DFT results

a free-standing (-111) film of 6 cation layers cut from monoclinic (P21/c) Hf0.5Zr0.5O2, Hf and Zr in alternate planes, with 2 H2O taken up on each face, doped with 2 Gd for Hf and 1 O vacancy per 44 Å² cell, dopants in the second cation layer at the face with the higher vacuum level before doping
functional: r2SCAN+rVV10
remark: not checked against measurements
ΔE_sol (host + bixbyite Gd₂O₃ → doped host + monoclinic HfO₂): 0.476 eV per Gd